Computed values

## monoclinic Al₂Cd₂O₅ (Cc)
r²SCAN results
bulk modulus K: 162 GPa

## tetragonal BaCuGeO (I4/mmm)
r²SCAN+rVV10 results
bulk modulus K: 83 GPa

## tetragonal Ga₂Y (I4₁/amd)
r²SCAN results
bulk modulus K: 84 GPa

## tetragonal Cu₂I₄Mg (I4̄2m)
r²SCAN+rVV10 results
bulk modulus K: 25 GPa